Computed values

WSTe (R3m); r2SCAN+rVV10; atomic volume 22 Å³/atom
ordered Sn0.25Si0.75 (No. 115), -1.5% uniaxial strain along [100]; LMBJ; calculated minimum direct band gap 0.861 eV
LiNbO3-type zinc metastannate, +0.75% uniaxial strain along [0001]; SevenNet-l3i5 (machine-learned potential); atomic volume 12 Å³/atom
ZrSi2Ge (No. 139), on the lattice of ZrGa2Ge; DFT (LDA); density of electronic states g(E) within roughly 0.2 eV on either side of the Fermi level 0.523 states/eV per atom; avg. Fermi velocity vF 5.726 10⁵ m/s
ZrAu3NaSe4 (No. 215); DFT-r2SCAN; CBM effective mass 0.10 m₀
trigonal silver dicyanamide, +4.5% shear strain between [0001] and [11-20]; DFT-PBEsol (remark: doubtful: the cell isn't fully relaxed; without LO-TO splitting); highest optical phonon frequency at Γ 2375 cm^-1
AlAgCu2S4 (No. 121); DFT (LDA); density of electronic states g(E) within roughly 0.2 eV on either side of the Fermi level 0.687 states/eV per atom
ordered Sr0.5Ca0.5SbO2Cl (No. 38); DFT-PBEsol (remark: doubtful); hole effective mass (harmonic mean over directions) 2.348 m₀
Nb2CN (Pmmn); MS0; density of electronic states g(E) within roughly 0.2 eV on either side of the Fermi level 0.383 states/eV per atom
scandium antimonide (No. 194), at 1 GPa; DFT-r2SCAN; basal-plane ρe-ph at 300 K 18.18 μΩ-cm; ρph(300 K) along c 29.69 μΩ-cm; dimensionless electron–phonon coupling λel-ph 0.084; electron MFP at 300 K 27.79 nm
Zn3Cd3SeTe5 (No. 156); PET-MAD-S 1.6+D3(BJ) (machine-learned potential); lowest optical phonon frequency at Γ (imaginary shown as negative) 20.30 cm^-1
cubic perovskite calcium stannate (No. 221); optB88-vdW; calculated minimum direct band gap 2.315 eV